First-principles data

crystal; symmetry; method; real part of the dielectric constant at a wavelength of 633 nm; ε_2 at 633 nm
tetragonal Mg4Sn5; I4/mmm; r2SCAN; -35; 19
rhombohedral CaSc3Pt8; R3m; r2SCAN; -2.4; 33
tetragonal MnFe4; I4/m; r2SCAN; -0.95; 16
Ti4Nb4Zn; I4/mmm; r2SCAN; -6.8; 26
tetragonal Cu3MnS4; I-42m; r2SCAN; 2.4; 0.91
tetragonal Mg2Rh5B2Sb; P4/mbm; r2SCAN; 4.7; 19
trigonal AgZn7Ga4; P-3m1; r2SCAN; -37; 24
orthorhombic La2Rh4Zn3; Cmce; r2SCAN; 1.1; 23
orthorhombic Hf7B6CN2; Cmmm; r2SCAN; 2.7; 18
hexagonal ZrV6Sn6; P6/mmm; r2SCAN; 4.7; 20
orthorhombic TaVNi; Amm2; r2SCAN; -3.2; 28
rhombohedral InGa12Al6; R-3m; r2SCAN; -45; 27
rhombohedral MgAu3Zn3; R-3; r2SCAN; -14; 27
YCuAgAl; F-43m; r2SCAN; 2.3; 16
hexagonal Sc3AuAl3Si2; P-62m; r2SCAN; 9.2; 19
tetragonal La2Pt3Al4Sn; P-4m2; r2SCAN; -3.0; 16
BaPtGa; P213; r2SCAN; 7.9; 11
monoclinic AuSi; C2/m; r2SCAN; 9.7; 16
tetragonal Ca2Pt4SnSb3; P-4m2; r2SCAN; -3.8; 11
orthorhombic YAg3Al2; Cmmm; r2SCAN; -0.78; 13
tetragonal MoFe3; P4/mmm; r2SCAN; -1.5; 26
Y5SiSe4; I4/m; r2SCAN; 3.4; 3.3
NbPd9Bi2; P4/mmm; r2SCAN; -4.2; 36
Mg5NbRh6; Cmmm; r2SCAN; 0.23; 21
monoclinic La2Ru2GaSn; Cm; r2SCAN; 5.3; 21
LaNiZn11; C2/m; r2SCAN; -5.3; 30
Mg2NbPd9; P4/mmm; r2SCAN; -6.3; 35
orthorhombic PbO2; Pnma; r2SCAN; 6.7; 3.1
hexagonal SrZn2Al3; P6/mmm; r2SCAN; -9.1; 27
tetragonal MgPd2Ga4; P42/mnm; r2SCAN; -8.5; 36
tetragonal HfTa4Nb3; P4/mmm; r2SCAN; -5.7; 8.9
tetragonal PdCu4Zn15; P4/mmm; r2SCAN; -20; 21